HSE06 predicts that Mg3Mn2O8 (Cmce, no. 64) has a magnitude of the largest Mn magnetic moment within atomic spheres of 1.54 μB.
r²SCAN gives FeCoGa2 (I4/mmm, no. 139) (remark: metallic, and in good metals electrons carry most of the heat) a Pugh ratio (K/G) of 2.07, a compressional wave velocity of 5.43 km/s, a shear-wave speed c_s of 2.95 km/s, an average sound speed v_avg of 3.29 km/s, a Θ_D of 426 K and a minimal lattice thermal conductivity (k_min) of 1.2 W/(m K).
r²SCAN gives Sr2YAu4Ga3 (P-4m2, no. 115) a resistivity–mean free path product along the worst axis of 34.6 ×10⁻¹⁶ Ω m².
r²SCAN predicts that La2CoIr3Si4 (P-4m2) has a La 5d orbital occupancy per atom of 2.3, a La 5d-band center vs. E_F (occupied states) of -3.08 eV, a La 4f orbital occupancy per atom of 0.2, a La 4f-band center vs. E_F (occupied states) of -2.28 eV, a Co 3d orbital occupancy per atom of 7.9 and a Co 3d-band center vs. E_F (occupied states) of -1.96 eV.
r²SCAN gives Y2IrSn2 (C2/m, no. 12) a resistivity–mean free path product along the worst axis of 40.0 ×10⁻¹⁶ Ω m².
r²SCAN+rVV10 gives C10H10Cl2N2 (C2/c) a C 2p orbital occupancy per atom of 2.7, an occupied C 2p band centre relative to the VBM of -5.23 eV, a H 1s orbital occupancy per atom of 0.6, an occupied H 1s band centre relative to the VBM of -6.34 eV, a N 2p orbital occupancy per atom of 3.2 and an occupied N 2p band centre relative to the VBM of -6.78 eV.
r²SCAN predicts that Mn2CrSe4 (P-1, no. 2) has a second-order elastic constant C44 of 45.0 GPa, a second-order elastic constant C55 of 35.4 GPa, a second-order elastic constant C66 of 30.1 GPa, a second-order elastic constant C14 of 3.7 GPa, a second-order elastic constant C15 of 14.1 GPa and a second-order elastic constant C16 of -10.0 GPa.
r²SCAN gives Al2CO (Pna21, no. 33) a m_e* (DOS) of 0.29 mₑ, a CB effective density of states at room temperature of 4e+18 cm^-3, an energy of the next conduction band above the lowest one of 1.32 eV, a hole effective mass m_p* of 1.3 mₑ, a valence-band density-of-states effective mass of 2.4 mₑ and an effective density of states in the valence band at room temperature of 9.6e+19 cm^-3.
r²SCAN gives PdCu2Ag (Cmmm, no. 65) an ε_2^inter(0.5 eV) of 8.1, an ε_2^inter(0.75 eV) of 13, an ε_2^inter(1 eV) of 24, an ε_2^inter(1.25 eV) of 28, an ε_2^inter(1.5 eV) of 23 and an ε_2^inter(2 eV) of 14.
r²SCAN predicts that MnAgZn2 (P4/mmm) has an ε_2^inter(0.5 eV) of 85, an ε_2^inter(0.75 eV) of 48, an ε_2^inter(1 eV) of 50, an ε_2^inter(1.25 eV) of 32, an ε_2^inter(1.5 eV) of 16 and an ε_2^inter(2 eV) of 10.
r²SCAN+U gives AcMnGeO5 (C2/c) a ΔH_f of -2.64 eV/atom.
r²SCAN+U gives LiMoO2 (C2/m, no. 12) a splitting between the top valence band and the next same-spin band of 0.05 eV.
r²SCAN gives TaMo3 (P21/m, no. 11) an ε_2^inter(3 eV) of 23 and an ε_2^inter(5 eV) of 21.
r²SCAN gives AgSbSe2 (C2/c, no. 15) a Pugh ratio (K/G) of 2.40, a compressional wave velocity of 2.96 km/s, a shear-wave speed c_s of 1.53 km/s, an average sound speed v_avg of 1.72 km/s, a Θ_D of 175 K and a minimal lattice thermal conductivity (k_min) of 0.39 W/(m K). In the lab, AgSbSe2 (Fm-3m) shows a Debye temperature of 175 K.
r²SCAN gives Pd6SnB2 (C2/m, no. 12) a Pd 4d orbital occupancy per atom of 9.2, a Pd 4d-band center vs. E_F (occupied states) of -3.54 eV, a Sn 5s orbital occupancy per atom of 1.4, a Sn 5s-band center vs. E_F (occupied states) of -7.78 eV, a Sn 5p orbital occupancy per atom of 2.5 and a Sn 5p-band center vs. E_F (occupied states) of -3.85 eV.
r²SCAN+rVV10 gives Tl2ThBr6 (P21/c, no. 14) a shortest Th–Br bond length of 2.83 Å and a shortest Tl–Br bond length of 3.30 Å.
r²SCAN predicts that Sc2Pt4GaAl (P-3m1, no. 164) has a ΔH_f of -1.18 eV/atom.
r²SCAN gives KMnO4 (Pnma, no. 62) a m_e* (DOS) of 11 mₑ, a CB effective density of states at room temperature of 9.2e+20 cm^-3, an energy of the next conduction band above the lowest one of 0.00 eV, a hole effective mass m_p* of 5.6 mₑ, a valence-band density-of-states effective mass of 10 mₑ and an effective density of states in the valence band at room temperature of 8.5e+20 cm^-3.
r²SCAN gives RuInSn (P4/nmm, no. 129) a 400–700 nm absorption cross section per volume of a sphere in water in the small-particle limit of 10 μm²/μm³ and a 700–1350 nm absorption cross section per volume of a sphere in water in the small-particle limit of 3.8 μm²/μm³.
r²SCAN gives ZrTi2Ga5 (I4/mmm, no. 139) an average Bader charge of Zr of 1.28 e, an average Bader charge of Ti of 0.93 e and an average Bader charge of Ga of -0.63 e.
r²SCAN+rVV10 gives Na3Fe(NH3)(CN)5·7H2O (P-1, no. 2) a ΔH_f of -0.72 eV/atom.
r²SCAN+rVV10 predicts that Rb4Pu3ZrSe8 (R-3m) has a magnetic moment of 1.00 μB/atom.
r²SCAN gives Ta2Nb9 (C2/m, no. 12) an ε_2^inter(3 eV) of 19 and an ε_2^inter(5 eV) of 24.
r²SCAN+rVV10 gives Sr2CdBr6 (P-3, no. 147) a ΔE_hull of 38 meV/atom, an atomisation energy per atom of 3.49 eV/atom and a ρ_calc of 4.94 g/cm^3.